Calculated properties

With transition-state theory on ωB97M-V//r2SCAN+rVV10, we obtain for bis(cyclopentadienyl)ruthenium adsorbed on amorphous HfO2 with 6.7 F per nm² (1.19 nm² cell) (remark: not checked against measurements; one patch of a glass that a learned potential made; the slab has a lower form) an Arrhenius activation energy for molecular desorption (250 °C) of 1.09 eV, a log10 of the rate coefficient for molecular desorption in s⁻¹ at 150 °C of 3.8, a log10 of the rate coefficient for molecular desorption in s⁻¹ at 250 °C of 6.3, a log10 of the rate coefficient for molecular desorption in s⁻¹ at 350 °C of 8.0 and a log10 of the rate coefficient for molecular desorption in s⁻¹ at 450 °C of 9.1.
With transition-state theory on rev-vdW-DF2//r2SCAN+rVV10, we obtain for HfCl4 adsorbed on a full inhibitor layer of (tert-butyl)(dimethylamino)dimethylsilane (bound by SiMe2(tBu)(NMe2) + H* → SiC6H15* + C2H7N; 2.1 per nm²), less one molecule per cell, on a-SiO₂ with a surface OH coverage of 4.1 per nm² (1.45 nm² cell) (remark: not checked against measurements; one patch of a glass that a learned potential made; the slab has a lower form; with estimated vibrations) an Arrhenius activation energy for molecular desorption (250 °C) of 0.84 eV, a log10 of the rate coefficient for molecular desorption in s⁻¹ at 150 °C of 8.0, a log10 of the rate coefficient for molecular desorption in s⁻¹ at 250 °C of 9.9 and a log10 of the rate coefficient for molecular desorption in s⁻¹ at 350 °C of 11.2.
Calculations on RuO4 adsorbed on a full inhibitor layer of octylphosphonic acid (bound by OctPO3H2 → PC8H18O3* + ½ H2; 5.7 per nm²) on pristine Ru(0001) (1.57 nm² cell) with transition-state theory on optB88-vdW//r2SCAN+rVV10 (remark: not checked against measurements; with estimated vibrations) yield an Arrhenius activation energy for molecular desorption (250 °C) of 0.84 eV, a log10 of the rate coefficient for molecular desorption in s⁻¹ at 150 °C of 5.3, a log10 of the rate coefficient for molecular desorption in s⁻¹ at 250 °C of 7.3 and a log10 of the rate coefficient for molecular desorption in s⁻¹ at 350 °C of 8.6.
Calculations on HfCl4 adsorbed on a full inhibitor layer of phenylphosphonic acid (bound by PhPO3H2 → PC6H6O3* + ½ H2; 4.7 per nm²), less one molecule per cell, on bare Cu(111) (1.48 nm² cell) with transition-state theory on optB88-vdW//r2SCAN+rVV10 (remark: not checked against measurements; it binds more strongly between the inhibitors; with estimated vibrations) yield an Arrhenius activation energy for molecular desorption (250 °C) of 0.61 eV, a log10 of the rate coefficient for molecular desorption in s⁻¹ at 150 °C of 9.1, a log10 of the rate coefficient for molecular desorption in s⁻¹ at 250 °C of 10.6 and a log10 of the rate coefficient for molecular desorption in s⁻¹ at 350 °C of 11.5.
With transition-state theory on optB88-vdW//r2SCAN+rVV10, we obtain for bis(ethylcyclopentadienyl)ruthenium adsorbed on a full inhibitor layer of aniline (bound by aniline → C6H6N* + ½ H2; 3.5 per nm²), less one molecule per cell, on (110) face of tungsten with a half monolayer of atomic oxygen adsorbed in threefold hollow positions (2×1 periodicity) (1.70 nm² cell) (remark: not checked against measurements; with estimated vibrations) an Arrhenius activation energy for molecular desorption (250 °C) of 1.27 eV, a log10 of the rate coefficient for molecular desorption in s⁻¹ at 150 °C of 3.1, a log10 of the rate coefficient for molecular desorption in s⁻¹ at 250 °C of 6.0 and a log10 of the rate coefficient for molecular desorption in s⁻¹ at 350 °C of 7.9.
Calculations on MoO2Cl2 adsorbed on a full inhibitor layer of butylphosphonic acid (bound by BuPO3H2 → PC4H10O3* + H*; 2.8 per nm²), less one molecule per cell, on wurtzite-structure (B4) CoO(0001) with 5.7 bridging OH per nm², standing in for the native oxide of cobalt (1.40 nm² cell) with transition-state theory on optB88-vdW//r2SCAN+rVV10 (remark: not checked against measurements; this method nearly closes the oxide's gap; with estimated vibrations) yield an Arrhenius activation energy for molecular desorption (400 °C) of 2.03 eV, a log10 of the rate coefficient for molecular desorption in s⁻¹ at 250 °C of -1.8, a log10 of the rate coefficient for molecular desorption in s⁻¹ at 400 °C of 2.5 and a log10 of the rate coefficient for molecular desorption in s⁻¹ at 550 °C of 5.3.
Calculations on HfCl4 adsorbed on a full inhibitor layer of (dimethylamino)trimethylsilane (bound by SiMe3(NMe2) → SiC3H9* + C2H6N*; 1.1 per nm²) on (110) face of molybdenum with a half monolayer of atomic oxygen adsorbed in threefold hollow positions (2×1 periodicity) (1.82 nm² cell) with transition-state theory on rev-vdW-DF2//r2SCAN+rVV10 (remark: not checked against measurements; with estimated vibrations) yield an Arrhenius activation energy for molecular desorption (250 °C) of 0.97 eV, a log10 of the rate coefficient for molecular desorption in s⁻¹ at 150 °C of 5.8, a log10 of the rate coefficient for molecular desorption in s⁻¹ at 250 °C of 8.0 and a log10 of the rate coefficient for molecular desorption in s⁻¹ at 350 °C of 9.5.